{"formula": "HfOSe", "sg": "P213", "case": "electrons", "xc": "r²SCAN+SOC", "Seebeck coefficient at 600 K (doping 1e+18 per cm³) [μV/K]": -706, "Seebeck coefficient at 600 K (doping 1e+19 per cm³) [μV/K]": -508, "Seebeck coefficient at 600 K (doping 1e+20 per cm³) [μV/K]": -314, "Seebeck coefficient at 600 K (doping 1e+21 per cm³) [μV/K]": -143}
{"formula": "CASN (CaAlSiN₃)", "sg": "No. 4", "xc": "r2SCAN", "powder d [pm/V]": 1.25, "largest d with pump and harmonic polarised alike [pm/V]": 2.02, "Miller ratio [pm/V]": 0.032}
{"formula": "half-Heusler YNiBi", "case": "hole-type charge carriers", "xc": "r²SCAN+SOC", "remark": "The undoped crystal's own electrons and holes change the coefficient by 10 μV/K or more up to 10¹⁸ per cm³ at 300 K, up to 10¹⁹ at 600 K and up to 10²⁰ at 900 K, and the second set's often at heavier doping and lower temperature too. Those values, of which some even have their sign reversed, hang on the gap, and on giving electrons and holes the same relaxation time. HSE06 gives these bands a gap of 0.17 eV", "Seebeck coefficient at 300 K (doping 1e+18 per cm³) [μV/K]": 298, "Seebeck coefficient at 300 K (doping 1e+19 per cm³) [μV/K]": 240, "Seebeck coefficient at 300 K (doping 1e+20 per cm³) [μV/K]": 87, "Seebeck coefficient at 300 K (doping 1e+21 per cm³) [μV/K]": 26}
{"formula": "PdGeS", "sg": "No. 29", "xc": "r2SCAN", "isochoric specific heat at 298 K [J/(g K)]": 0.321}
{"formula": "Sr₃In₁₁", "sg": "No. 71", "xc": "r2SCAN", "rms displacement along one axis at 298 K (Sr) [Å]": 0.129, "rms displacement along one axis at 298 K (In) [Å]": 0.141}
{"formula": "Ca5Ga6O14", "sg": "Cmc21", "case": "electrons", "xc": "HSE06+SOC", "Seebeck coefficient at 900 K (doping 1e+18 per cm³) [μV/K]": -518, "Seebeck coefficient at 900 K (doping 1e+19 per cm³) [μV/K]": -322, "Seebeck coefficient at 900 K (doping 1e+20 per cm³) [μV/K]": -143}
{"formula": "Ca3Al2N4", "sg": "C2/c", "case": "holes", "xc": "HSE06+SOC", "Seebeck coefficient at 300 K (doping 1e+18 per cm³) [μV/K]": 558, "Seebeck coefficient at 300 K (doping 1e+19 per cm³) [μV/K]": 362, "Seebeck coefficient at 300 K (doping 1e+20 per cm³) [μV/K]": 180, "Seebeck coefficient at 300 K (doping 1e+21 per cm³) [μV/K]": 56}
{"formula": "C₆H₄BrCu₂N₅", "sg": "No. 9", "case": "n-type conduction", "xc": "r²SCAN+SOC", "remark": "The undoped crystal's own electrons and holes change the coefficient by 10 μV/K or more up to 10¹⁸ per cm³ at 900 K, and the second set's often at heavier doping and lower temperature too. Those values hang on the gap, and on giving electrons and holes the same relaxation time. r2SCAN usually makes a gap too narrow. HSE06 gives these bands a gap of 2.37 eV; The electrons are so heavy that they may hop rather than move in bands, which the calculation assumes", "highest power factor over relaxation time (300 K) [×10¹⁰ W/(m K² s)]": 7.6, "highest power factor over relaxation time (600 K) [×10¹⁰ W/(m K² s)]": 9.9, "highest power factor over relaxation time (900 K) [×10¹⁰ W/(m K² s)]": 8.4}